First-principles data

unmodified silver (111), ordered monolayer of the carboxylic acid C3H6O2 (R-COOH → RCOO* + ½ H2, R = ethyl), 4.63 molecules/nm², 1 per cell by rev-vdW-DF2 (remark: not checked against measurements) => reaction energy per molecule (from the uncoated surface and the gas, negative if favourable) -0.38 eV, reaction energy per area (from the uncoated surface and the gas, negative if favourable) -1.8 eV/nm², work function of the uncoated surface 4.77 eV